Computed values

compound  space group  system  functional  density of states within about 0.4 eV of the Fermi energy [states/eV per atom]
Pt₃Ge₂Si₂  P-1  Ge-site Sb (Sb(Ge)), 1 in 10  r2SCAN meta-GGA  0.281